Computed values

amorphous 4:1:1 indium-gallium-zinc oxide, O atom (neighbours Ga at 1.88 Å (which has 4 O), Ga at 1.96 Å (4 O), Zn at 2.15 Å (3 O), In at 2.16 Å (5 O); 2.33 Å from the defect) at an O vacancy (charge 0; the missing O was bonded to 2 In, 1 Ga and 1 Zn; nearest metals Zn at 1.7 Å, Ga at 2.0 Å, In at 2.4 Å, In at 2.6 Å and Ga at 3.2 Å), spectrum broadened by 1 eV, photon energies calibrated using the experimental ZnO peak
functional: r2SCAN with half a core hole
remark: not checked against measurements; a learned potential made the glass
O K-edge σ_abs at peak 1 of 2: 1.20 Mb
peak absorption cross section at the oxygen K edge (2nd peak out of 2): 1.31 Mb

Mg_1 on monolayer MoSe2
functional: transition-state theory on rev-vdW-DF2 with r2SCAN+rVV10's prefactor
remark: the same calculation in r2SCAN+rVV10 missed its lab check on barriers; only a scale, as the barrier is under 3 kT
hopping rate per path in the easiest direction at 25 °C: 5.2e+11 s⁻¹
hopping rate per path in the easiest direction at 100 °C: 7.9e+11 s⁻¹
hopping rate per path in the easiest direction at 250 °C: 1.3e+12 s⁻¹
hopping rate per path in the easiest direction at 400 °C: 1.6e+12 s⁻¹

gas-phase reaction Ru(C2H5)Cp(CO)2 + Si(OH)(OSiH3)3 → Ru(OSi(OSiH3)3)Cp(CO)2 + C2H6, second reactant: a molecular model of a lone silanol; surface modeled: silica
functional: ωB97M-V//ωB97X-D3(BJ)
remark: not checked against measurements; a lower saddle may exist
relative enthalpy ΔH of the singlet TS in step 1 of 2 at 298 K (separated reactants as zero): 111.8 kJ/mol

bare amorphous Al2O3, surface O atom (bonded to 2 Al, and to Zn of the adsorbate; 0.1 Å above the adsorbate-free surface's top heavy atom; one of 2 alike) beside reacted ZnEt2 (split into C2H5Zn (on O) and C2H5 (on Al)), coverage 0.90 per nm²
functional: r2SCAN+rVV10
remark: one small patch, and a learned potential made the glass; other products may be lower
minimum bond distance r_min(O–Al): 1.78 Å
largest bond length d(O–Al): 1.82 Å
bond length between surface O and adsorbate Zn: 1.97 Å

IrO2 [#136], Mn atom occupying an Ir lattice site (MnIr)
functional: r²SCAN
q_Bader(Mn): 1.98 e
local magnetic moment on Mn: 2.69 μB
relaxation volume ΔV_rel: -4.1 Å^3
closest Mn-O contact: 1.92 Å

hydroxylated (001) face of anatase-phase TiO2 bearing 4.7 terminal OH groups per square nanometer, C atom (bonded to 2 H, O and C) of intact adsorbed BuOH, adsorbed at a surface density of 0.78 × 10¹⁴ per cm²
functional: r2SCAN ΔSCF on r2SCAN+rVV10 geometries
remark: not checked against measurements; the real surface's full reconstruction is left out
core-level C 1s binding-energy shift (relative to C bonded to 2 H, O and C in gaseous BuOH): 0.00 eV
initial-state part of the C 1s shift (relative to C bonded to 2 H, O and C in gaseous BuOH): 1.24 eV
final-state (screening) part of the C 1s shift (relative to C bonded to 2 H, O and C in gaseous BuOH): -1.24 eV

monoclinic HfO2(001) slab supported on non-crystalline SiO2, Hf atom (bonded to 8 O at 2.05 to 2.60 Å; 3.3 Å from the defect's centre; 1.4 Å into the monoclinic HfO2 from the interface) at an O vacancy with added N (charge +2; spin moment 1 μB; 0.3 Å into the amorphous SiO2 from the interface) in a stack
functional: PBEsol ΔSCF on HSE06 geometries
remark: atoms' shifts narrowly missed their lab check; one small model of the interface; includes a wider rearrangement of the stack; atoms move off their sites; the frozen core made Hf's shifts 21% too large in test molecules
initial-state contribution to the Hf 4f core-level shift relative to the average line inside defect-free monoclinic HfO2: 0.96 eV
final-state component of the Hf 4f CLS vs. the mean line in the interior of pristine m-HfO2: -0.01 eV

Si dangling bond (Si₂Ge back-bonds) near the interface of SiO2 with Si0.5Ge0.5(001) strained to the Si lattice, 0.8 Å into the Si0.5Ge0.5 from interface 2, total charge +1, reaction: Si-H + H in a bond of the channel → bare Si + H2
functional: r²SCAN
remark: one path at one site in one model; the reactants have a lower arrangement; only H's modes are counted; the same calculation in HSE06 missed its lab check
ZPE correction to E_a,fwd with ordinary hydrogen (protium): -0.070 eV
change in forward barrier height due to zero-point energy, deuterated: -0.050 eV
change in reverse barrier height due to zero-point energy, H case: -0.029 eV
zero-point contribution to the barrier of the back reaction with deuterium: -0.020 eV
ZPE(final state) − ZPE(initial state), H isotope: -0.042 eV
difference in zero-point energy between products and reactants, with deuterium: -0.029 eV

bare m-HfO2(001) with adsorbed XeF2, intact molecule, surface coverage 0.95 nm^-2
functional: r2SCAN+rVV10
remark: the surface is metastable, as it has a lower form; at best metastable, as a reacted form is lower in r2SCAN+rVV10
sum of the net atomic Bader charges over the adsorbate: -0.01 e
adsorption-induced change in vacuum level, ΔE_vac: -0.47 eV

gas-phase dissociative electron attachment e⁻ + Mg(EtCp)F → Mg(EtCp)⁻ + F
functional: CCSD(T)//ωB97X-D3(BJ)
remark: not checked against measurements
thermochemical threshold E_th(0 K): 5.04 eV

amorphous 2:1:3 indium-gallium-zinc oxide, O atom (bonded to 1 In, 1 Ga and 2 Zn; 3.54 Å from the defect) at interstitial H (charge -1; as H on metal; nearest metals Zn at 1.6 Å, Zn at 1.7 Å, Ga at 2.5 Å, Zn at 2.5 Å and Ga at 3.0 Å)
functional: r²SCAN
remark: not checked against measurements; a learned potential made the glass; usually not the lowest form at this charge; without the cell's charged background, about 0.2 eV higher per unit of positive charge; with the core hole its sign may differ
initial-state ΔBE(O 1s) vs. the O mean in the defect-free film: 0.40 eV
ΔE_B(O 1s, initial state) with respect to the same site in the defect-free cell: -0.05 eV

MoS2, PKA on the S sublattice, 2H polytype, 3-fold Mo-coordinated, 150-atom supercell at 0 K, r2SCAN+rVV10 lattice constants, recoil ~3° off a bond axis, pointing towards that neighbour, 3° from the nearest bond direction, 47° from the c axis, impact parameter 0.1 Å to the Mo atom 2.4 Å ahead, single trajectory at a 24.8 eV recoil
functional: PBEsol on r2SCAN geometries
remark: not checked against measurements
trajectory's peak potential energy above that of the defect-free crystal: 18.22 eV

HfO2 in the polar orthorhombic Pca2_1 structure with S substituted on 3.12% of the anion sites, uniform switching with interconversion of polar and spacer layers, Hf32O62S2 supercell, no external stress
functional: r2SCAN+rVV10
saddle-point volume per cation site: 35.47 Å^3
calculated energy gap (at the transition state): 3.51 eV

amorphous Ga-Zn-O with Ga:Zn = 2:1, O atom (bonded to 2 Ga and 1 Zn; 3.99 Å from the defect) at interstitial H (charge -1; as a hydroxyl; nearest metals Ga at 2.4 Å, Zn at 2.6 Å, Zn at 2.7 Å, Zn at 3.1 Å and Ga at 3.2 Å)
functional: r²SCAN
remark: not checked against measurements; a learned potential made the glass; metals trap two of the electrons; without the cell's charged background, about 0.2 eV higher per unit of positive charge; with the core hole its sign may differ
initial-state ΔBE(O 1s) vs. the O mean in the defect-free film: -0.23 eV
ΔE_B(O 1s, initial state) with respect to the same site in the defect-free cell: 0.01 eV

NiSi [#62], self-supporting film (orientation (100), thickness 1.28 nm), 20 atomic layers, Si termination top and bottom, bulk-truncated d_12(Si–Ni) = 0.87 Å, ordered O adatoms (5.4 nm⁻²) on the top face only
functional: r²SCAN
O height above the topmost atom of the film: 0.75 Å
shortest O–Si adsorbate–substrate distance: 1.60 Å
shortest O–Ni adsorbate–substrate distance: 1.92 Å

Pd_1 on Ti(0001)
functional: GGA-PBEsol
remark: the same calculation in r2SCAN+rVV10 missed its lab check on barriers; the program warned about an electronic state
surface migration energy by the hopping mechanism, easiest direction: 0.218 eV